Simulation summary

Q: What does r2SCAN give for P_Si at an a-type edge threading dislocation in C1 Si1 (P63mc, no. 186) (4H crystal, dislocation running along [0001], b = 1/3⟨11-20⟩, plane of glide (1-100), energetically preferred core of those found, line coverage of one defect per 10.1 Å)?
A: The P nearest-neighbour distance at the dislocation core (q = 0) is 1.74 Å, the Löwdin charge on P at the dislocation core in charge state 0 is 0.96 e, the Hirshfeld magnetic moment of P at the dislocation core in charge state 0 is 0.03 μB, the separation between the most favourable binding site and the centre of the dislocation core in charge state 0 is 1.9 Å and the Voronoi excess volume, before segregation, of its most favourable core site at charge 0 is 14.7 %.

Q: What does r2SCAN give for P_N at an a-type edge threading dislocation in Al1 N1 (P63mc, no. 186) (Burgers vector 1/3⟨11-20⟩, line along [0001], glide plane (1-100), core structure: 4 ring, one defect per 10.0 Å of line)?
A: The P nearest-neighbour distance at the dislocation core (q = 0) is 2.36 Å, the Löwdin charge on P at the dislocation core in charge state 0 is -0.43 e, the separation between the most favourable binding site and the centre of the dislocation core in charge state 0 is 0.5 Å and the Voronoi excess volume, before segregation, of its most favourable core site at charge 0 is 16.3 %.